Calculated properties

PBE+SOC gives rock-salt rubidium bromide (at 4 GPa) a calculated smallest direct gap of 4.562 eV. Measurements on RbBr (Fm-3m) at ambient pressure find a band gap of 7.7 eV (single crystal).
PBEsol gives YGaN2 (P-4m2) (on the lattice of ScGaN2) a calculated smallest direct gap of 1.900 eV.
PBE gives a sheet of SnGeSe2 (+1.6% uniaxial strain in its plane, at right angles to a shortest lattice vector) (remark: doubtful: the k-points may have missed a band edge, or a crossing of bands) a calculated smallest direct gap of 1.298 eV.
LDA predicts that an atomically thin sheet of GeSb2Se2Te2 (+3.6% biaxial strain in its plane) (remark: doubtful: the gap is so narrow that the bands may be crossed or inverted) has a calculated smallest direct gap of 0.286 eV.
PBEsol gives zinc sulphide (P63mc) (+1.6% biaxial strain in the (0001) plane) a calculated smallest direct gap of 1.920 eV. In experiments on unstrained ZnS (sphalerite, F-43m), the band gap is 3.6 eV.
HSE06@PBE gives PbSrZr2O6 (Amm2) (on the lattice of BaSrZr2O6) a calculated smallest direct gap of 5.044 eV.
PBE predicts that BTO (Pm) has a calculated smallest direct gap of 2.932 eV. When BaTiO3 (tetragonal, P4mm) is measured, the smallest direct gap is 3.13 eV (single crystal, 298 K, from k^2 extrapolation, optical absorption edge).
r²SCAN predicts that HgTe (P3221) has a calculated smallest direct gap of 0.828 eV. Experimentally, HgTe (F-43m) has a band gap of 0.0 eV (300 K).
PBE gives rhodium(III) sulfide (R-3c) a calculated smallest direct gap of 0.659 eV. Experimentally, Rh2S3 (orthorhombic, Pbcn) has a band gap of 0.8 eV (thermal gap).
HSE06 gives Ag2HfMoF12 (Cmmm) (remark: doubtful: the step to a band edge, which was taken from another method's bands, may not hold here) a calculated smallest direct gap of 0.762 eV.
PBE0@PBE predicts that Zn4SSeTe2 (Pm) has a calculated smallest direct gap of 1.894 eV.
HSE06@PBE gives CaIn2Se4 (Aem2) a calculated smallest direct gap of 2.267 eV.
r2SCAN0 gives PZT 50/50 (R3m) a calculated smallest direct gap of 5.362 eV.
HSE06@PBE gives MgZn3Cd2O6 (Cm) (+2% biaxial strain in the (100) plane) a calculated smallest direct gap of 2.029 eV.
HSE06 gives 4H-SiC (P63mc) (+2.4% uniaxial strain along [1-100], other dimensions held) a calculated smallest direct gap of 4.324 eV. When unstrained SiC (cubic, F-43m) is measured, the smallest direct gap is 6.0 eV (300 K).
r²SCAN gives TiSi3O8 (C2) a calculated smallest direct gap of 5.071 eV.